First-principles data

compound  symmetry  system  theory  remark  result
β-Si<sub>3</sub>N<sub>4</sub>  P6<sub>3</sub>/m, hexagonal  carbon atom occupying a silicon lattice site next to a silicon monovacancy  HSE06  the host may rearrange around C_Si–v_Si(-2); C_Si–v_Si can rearrange into a lower defect; v_Si can rearrange into a lower defect  binding energy (positive if they attract) (C_Si(0) + v_Si(-2) → C_Si–v_Si(-2)) 1.41 eV
wurtzite AlN  P6<sub>3</sub>mc, hexagonal  germanium atom occupying an aluminum lattice site next to a zinc atom occupying an aluminum lattice site  r2SCAN  -  binding energy (positive if they attract) (Ge_Al(+1) + Zn_Al(0) → Ge_Al–Zn_Al(+1)) 0.11 eV; binding energy (positive if they attract) (Ge_Al(+1) + Zn_Al(-1) → Ge_Al–Zn_Al(0)) 0.60 eV; binding energy (positive if they attract) (Ge_Al(-1) + Zn_Al(-1) → Ge_Al–Zn_Al(-2)) -0.26 eV